Calculations on cubic BAs (F-43m) with the RPA on formation and cohesion (on PBEsol's orbitals) (remark: from grey As) yield a RPA energy of formation ΔE_f of -0.16 eV/atom.
Calculations on VO (#59) with r2SCAN+rVV10 yield a maximum on-site magnetic moment of 2.03 Bohr magnetons, a J_s of 0.00 T and an energy gain of the FM state over the most stable alternative spin configuration of -476.6 meV per magnetic atom.
Calculations on VPSe₃ (#36) with r2SCAN yield a net spin moment of 0.00 μB per atom.
Calculations on LuAlCl6 (C2/c) with HSE06 yield a calculated smallest direct gap of 5.77 eV.
With HSE06, we obtain for RbLa₂AgSe₄ (#166) a calculated smallest direct gap of 2.99 eV.
With r2SCAN, we obtain for NaScF4 (P2/c) a net spin moment of 0.00 μB per atom.
Calculations on NaBe₂(BO₃)F₂ (#5) with HSE06 yield a calculated smallest direct gap of 8.15 eV.
With r2SCAN, we obtain for Ca₃BN₃ (#63) a formation enthalpy of -1.09 eV/atom.
With r2SCAN+rVV10, we obtain for Cr3O4F2 (P42/mnm) a cell volume per atom of 9.9 Å³/atom.
Calculations on LiMnP (#129) with HSE06 yield a calculated bandgap energy of 1.37 eV.
With r2SCAN, we obtain for Zr₃Ir₂Al (#227) a cell volume per atom of 18.3 Å³/atom.
Calculations on CoF₄ (#2) with r2SCAN+U yield a maximum on-site magnetic moment of 3.12 Bohr magnetons, a J_s of 0.00 T and an energy gain of the FM state over the most stable alternative spin configuration of -12 meV per magnetic atom.
Calculations on Cs₃NiAlO₅ (#63) with r2SCAN+U yield a net spin moment of 0.00 μB per atom.
Calculations on CsNbCl₃ (#194) with r2SCAN yield a net spin moment of 0.00 μB per atom.
With r2SCAN, we obtain for Sc₅Hf₅Co₂Ni₇ (#1) a maximum on-site magnetic moment of 1.22 Bohr magnetons, a J_s of 0.05 T, a spin polarization ratio at the Fermi energy (absolute value) of 11 % and an energy gain of the FM state over the most stable alternative spin configuration of 8 meV per magnetic atom.
With r2SCAN, we obtain for Mo2NiOsP2 (P-62m) a volumetric mass density of 10.70 g/cm^3, an energy above the lowest-energy combination of other phases of 63 meV atom⁻¹, an atomisation energy per atom of 5.60 eV/atom and a DOS at E_F of 0.65 per eV per atom.